Calculated properties

crystal	space group	system	functional	remark	result
monoclinic ZrO2	P21/c	C on O's site next to a vacancy of O, charge -1, spin 1/2, on the O site with 4 Zr at a mean 2.21 Å and the O site with 3 Zr at a mean 2.09 Å, about C1 symmetry, nucleus: Zr with 6 O at 2.10 to 2.30 Å and 1 C at 2.19 Å, 6.19 Å from the atom with the most spin	DD-PBE0 on HSE06 geometries	hardly checked against measurements for such a metal; much of the isotropic part may be the PAW potential's error; the isotropic part is numerically unsure by about 3 MHz; the orbital term is left out, and may be large; the isotropic part lacks core polarization	⁹¹Zr Fermi contact term A_iso -13.7 MHz
amorphous Si3N4 surface with 4.3 NH2 nm⁻² and 4.3 NH nm⁻²	-	reaction [C2H4S2]H* + HfCl4 → [C2H4S2]HfCl3* + HCl at a full inhibitor layer of 1,2-ethanedithiol (bound by ethanedithiol + NH2* → C2H5S2* + NH3; 3.4 per nm²), surface cell area 1.16 nm²	rev-vdW-DF2//r2SCAN+rVV10	not checked against measurements; its edge-sharing tetrahedra may be unusually reactive; one patch of a glass that a learned potential made; the reference layer relaxed to a lower form; the slab has a lower form	energy of the transition state with respect to the separated reactants -0.04 eV; transition-state energy relative to the adsorbed state 1.05 eV; reaction energy from the separated reactants to the adsorbed products -0.09 eV; reaction energy from the separated reactants to the separated products 0.10 eV
amorphous multicomponent oxide with In, Ga and Zn cations in a mole ratio of 2:2:1	-	O atom (bonded to 2 In, 1 Ga and 1 Zn; 3.84 Å from the defect) at interstitial H (charge +1; as a hydroxyl; nearest metals Ga at 2.3 Å, Ga at 2.5 Å, Zn at 2.6 Å, In at 2.7 Å and Zn at 3.2 Å)	DFT (r2SCAN)	such values missed their lab check; a learned potential made the glass	oxygen-17 quadrupolar coupling C_Q -2.77 MHz; asymmetry ηQ of the quadrupole coupling tensor 0.86
WCl5 adsorbed on fluorinated α-Al2O3(0001), with 15.3 bridging F per nm²	-	coverage 0.73 per nm², intact	RPBE-D3//r2SCAN+rVV10	not checked against measurements	ΔE_ads (negative means binding) -0.43 eV
Cl-terminated Si(100)-(2×1), one Cl per surface dimer atom	-	reaction Cl* + SiMe3(NMe2) → NMe2* + SiMe3Cl (SiMe3(NMe2) = (dimethylamino)trimethylsilane), surface cell area 1.18 nm²	r2SCAN+rVV10	this method missed its lab check on barriers; a higher saddle may lie on the way	transition-state energy relative to the adsorbed state 1.86 eV; energy of the transition state with respect to the separated reactants 1.40 eV
gaseous OsBr	-	name: osmium monobromide	PBE0-D3(BJ)//ωB97X-D3(BJ)	not checked against measurements	anion vertical electron detachment energy (VEDE) 2.23 eV
SiMeCl3 adsorbed on α-quartz SiO2(0001) with 9.7 geminal silanols per nm²	-	coverage 0.70 × 10¹⁴ cm⁻², molecular state	RPBE-D3//r2SCAN+rVV10	the same calculation in r2SCAN+rVV10 missed its lab check	ΔE_ads (negative means binding) -0.33 eV
AlF adsorbed on Al/Rh-terminated RhAl(110)	-	-	rev-vdW-DF2	this method missed its lab check on binding energies	harmonic free energy of adsorption at 10 Pa and 200 °C -1.72 eV; harmonic free energy of adsorption at 10 Pa and 300 °C -1.49 eV; harmonic free energy of adsorption at 10 Pa and 400 °C -1.26 eV
reactant-side complex (gas-phase ligand exchange, MoCl5 + Zn(C2H5)2 → Mo(C2H5)Cl4 + Zn(C2H5)Cl)	-	S = 1/2	r2SCAN-D4//ωB97X-D3(BJ)	not checked against measurements	enthalpy at 298 K with respect to the infinitely separated reactants -26.3 kJ mol⁻¹
amorphous InGaZnO4 (a-InGaZnO4)	-	O atom (bonded to 1 Ga and 3 Zn at 1.81 to 2.19 Å), quenched sample no. 1, free of defects	DFT (r2SCAN)	such values missed their lab check; a learned potential made the glass	oxygen-17 quadrupolar coupling C_Q -3.39 MHz; asymmetry ηQ of the quadrupole coupling tensor 0.84
NbNiAs	Pnma, orthorhombic	relaxed using the r2SCAN functional, b the shortest axis and c the longest	HSE06 + Boltzmann transport with a constant relaxation time	the same calculation in r2SCAN missed its lab check on Hall coefficients for a constant mean free path	ordinary RH (B ∥ a, B → 0, 295 K) 21.3 ×10⁻¹⁰ m³/C; normal Hall coefficient at 295 K (low field along b, negative for n-type conduction) 38.3 ×10⁻¹⁰ m³/C; initial slope dρ_H/dB of the ordinary Hall resistivity at 295 K for B ∥ c (negative if electron-like) -34.6 ×10⁻¹⁰ m³/C; direction-averaged ordinary low-field Hall coefficient RH at 295 K (negative for electrons) 8.31 ×10⁻¹⁰ m³/C
an antiparallel bilayer of ZrSe2 in AbC AcB stacking	-	at +4% biaxial strain, sites lettered from the bottom, anions in capitals	optB86b-vdW	not checked against measurements; sensitive to the choice of valence shells	interlayer separation measured between the facing planes of atoms 3.075 Å
the reaction CH3NH2* → CH2NH2* + H* on W(110)	-	-	r2SCAN+rVV10//rev-vdW-DF2	the same calculation in rev-vdW-DF2 missed its lab check	activation energy (Ea) relative to the adsorbed reactant state 0.69 eV; Ea,app (from the gas-phase reactant) -0.84 eV
S substituting for one Si atom at a depth of 1.9 Å in Si-terminated NbSi2(10-12)	-	-	RPBE on rescaled rev-vdW-DF2 geometries	the same calculation in rev-vdW-DF2 missed its lab check on pure metals	S-for-Si substitutional energy with μ(S) = E(H2S, gas) − E(H2, gas) and μ(Si) = E(solid Si) per atom 0.61 eV; segregation energy ΔE_seg referenced to a like site 4.1 Å beneath the surface (negative values favour this site) -0.32 eV
cyclo[CCHCH(O)CHCHCH]* + * → cyclo[CCCH(O)CHCHCH]* + H* over Mo(321)	-	-	rev-vdW-DF2	-	r(C···H) of the scissile bond in the transition structure 1.44 Å; abs(ν_imag) at the TS, rigid slab 863 cm-1; q_Bader(ads) at the TS -2.22 e; E_ZPE(TS) − E_ZPE(IS) -0.15 eV
AlH3(N(CH3)3) adsorbed on Al-terminated γ-TiAl(110)	-	-	detailed balance with unit sticking on optB88-vdW//rev-vdW-DF2	the same calculation in rev-vdW-DF2 missed its lab check on binding energies	log10 of the thermal desorption rate constant k_des in s⁻¹ at 200 °C -1.0; log10 of the thermal desorption rate constant k_des in s⁻¹ at 300 °C 2.2; log10 of the thermal desorption rate constant k_des in s⁻¹ at 400 °C 4.5
biaxially strained H-covered Si(001)-(2×1), ε = +1.5%	-	neutral Ge atom on Si's site, 2.44 nm² supercell	HSE06-D3(BJ)//r2SCAN+rVV10	r2SCAN+rVV10 missed its lab check	segregation energy from layer 9 to layer 6, negative if favorable 0.00 eV
C14 HfAl2	-	r2SCAN-optimized geometry	PBEsol + Boltzmann transport with a constant mean free path	not checked against measurements	relative resistivity change in a transverse magnetic field (orbital effect, averaged over three axes, B times mean free path of 100 T nm) 7.1 %; relative resistivity change in a transverse magnetic field (orbital effect, averaged over three axes, B times mean free path of 1000 T nm) 160 %; orbital magnetoresistance with field parallel to current (average of three axes, B times mean free path = 100 T nm) 3.5 %; orbital magnetoresistance with field parallel to current (average of three axes, B times mean free path = 1000 T nm) 36 %
an O vacancy with added Cl near the interface of amorphous Al2O3 on amorphous InGaZnO4	-	1.2 Å into the amorphous Al2O3 from interface 1	hybrid DFT (HSE06)	one site in one model; includes a wider rearrangement of the stack; a lower structure may be missing; not checked against measurements	passivation reaction energy referenced to Cl2 molecules, with the Fermi level at mid-gap of amorphous InGaZnO4 (negative = exothermic) 0.24 eV; ΔE of the reaction defect + HCl → passivated defect + 1/2 H2 at EF = midgap of amorphous InGaZnO4 (ΔE < 0 exothermic) 1.22 eV
the reaction TiH(NH)F* → TiH(NH)* + F* on N/Ti-terminated TiN(100)	-	-	rev-vdW-DF2	-	r(Ti···F) of the scissile bond in the transition structure 3.06 Å; abs(ν_imag) at the TS, rigid slab 42 cm-1; q_Bader(ads) at the TS -0.57 e; E_ZPE(TS) − E_ZPE(IS) -0.02 eV
Si dangling bond (backed by three Si) with added OH near the interface of nitrided SiO2 on Si(001)	-	1.4 Å deep in Si, measured from interface 1	HISS	one site in one model; shallow levels aren't counted; a lower structure may be missing	q for all EF within the Si band gap 0.00 e
gaseous ZnMe(thf)	-	name: methyl(tetrahydrofuran)zinc	ωB97M-V//ωB97X-D3(BJ)	not checked against measurements	adiabatic ionization potential 4.86 eV
gaseous Ti(SH)	-	name: (sulfanyl)titanium	ωB97M-V//ωB97X-D3(BJ)	the doublet is spin-contaminated, so the true gap may differ much	ΔEel(quartet → doublet) 0.27 eV
gas-phase oxidative addition of SiH2Cl2 to RhCl(CO) to form RhH(SiHCl2)Cl(CO)	-	-	PW6B95-D3(BJ)//ωB97X-D3(BJ)	the same calculation in ωB97M-V missed its lab check on activation energies; a lower saddle may exist	TS enthalpy at 298 K vs. separated reactants (triplet path, step 2 of 2) 46.3 kJ mol⁻¹